Simulation summary

crystal  space group  theory  largest atomic moment [μB]  magnetisation [T]  lead of parallel spins over the best other order [meV per magnetic atom]
Mn3Fe2GeO8  R3m  r2SCAN+U  4.11  1.12  -179